Simulation summary

With r2SCAN, we obtain for MgAg9Ga2 (P4/mmm) an avg. Bader vol. (Mg) of 6.2 Å³, an avg. Bader vol. (Ag) of 18.6 Å³ and an avg. Bader vol. (Ga) of 15.7 Å³.

With r2SCAN, we obtain for Pd$_{8}$Au$_{2}$P (palladium gold phosphide) (Immm) an avg. Bader vol. (Pd) of 15.6 Å³, an avg. Bader vol. (Au) of 17.7 Å³ and an avg. Bader vol. (P) of 11.5 Å³.